First-principles data

monolayer GaTe on HfTe2 was studied in r2SCAN+rVV10, where its unrelaxed work of adhesion equals 0.243 J/m², its monolayer–substrate separation equals 3.61 Å, its work function Φ of the contact equals 4.89 eV and its vacuum level shift on adding the 2D layer equals -0.108 eV. Within r2SCAN+rVV10, a LaOBr/phosphorene van der Waals heterostructure is found to have an interfacial binding energy (E<sub>b</sub>) of 13.0 meV Å⁻², an interlayer distance d of 3.49 Å and a dipole-induced potential step at the interface of -0.114 eV. monolayer Bi2Se3 on Bi(0001) was studied in r2SCAN+rVV10 with HSE06 band edges (remark: this method failed a lab check: a barrier's change between two contacts, against spectra), where its p-type Schottky barrier height equals 1.64 eV. C2/c Ta6S(001) on Fm-3m Cu(110) was studied in r2SCAN+rVV10, where its interface separation energy equals 4.44 J/m², its shortest interatomic distance across the interface equals 2.51 Å and its work function of Ta<sub>6</sub>S minus that of Cu equals -0.828 eV. Within dielectric-dependent PBE0, the a-HfO<sub>1.22</sub>N<sub>0.52</sub>/4H-SiC insulator-semiconductor interface (remark: a learned potential made the glass) is found to have a computed band-gap energy of the gate insulator of 4.31 eV. RuAl(110) on ZrO2(101) (tetragonal zirconia structure) was studied in r2SCAN+rVV10 with HSE06 band edges, where its n-type Schottky barrier height equals 1.81 eV. the a-Ta<sub>0.5</sub>Tm<sub>0.5</sub>O<sub>1.71</sub>N<sub>0.19</sub>/4H-SiC insulator-semiconductor interface was studied in r²SCAN (remark: a learned potential made the glass), where its insulator density equals 8.53 g/cm3 and its relative permittivity of the insulating film at optical frequencies equals 4.23. orthorhombic In<sub>2</sub>AlN<sub>3</sub> [Cmc2<sub>1</sub>] was studied in r2SCAN+rVV10, where its bulk modulus B equals 166 GPa. the Cmc2<sub>1</sub> Sr<sub>2</sub>Nb<sub>2</sub>O<sub>7</sub>(010)/Fm-3m RbH(100) interface was studied in r2SCAN+rVV10, where its interface separation energy equals 0.381 J/m², its shortest interatomic distance across the interface equals 2.51 Å and its interfacial dipole shift equals 0.909 eV. Within DD-r2SCANH with spin-orbit coupling, rhombohedral Mg<sub>3</sub>MoO<sub>6</sub> [R3] is found to have a computed band gap of 4.71 eV. a W<sub>0.25</sub>Mo<sub>0.75</sub>Te<sub>2</sub>/ZrNCl van der Waals heterostructure was studied in HSE06 with r2SCAN's spin-orbit shift, where its computed band gap E<sub>g</sub> of ZrNCl equals 2.88 eV and its computed band gap E<sub>g</sub> of W0.25Mo0.75Te2 equals 1.33 eV. F-43m NbFeSb(110) deposited on Fddd SrN<sub>6</sub>(011) was studied in r2SCAN+rVV10 with HSE06 band edges, where its valence-band edge of NbFeSb above that of SrN<sub>6</sub> equals 2.30 eV and its conduction-band edge of NbFeSb above that of SrN<sub>6</sub> equals -1.36 eV.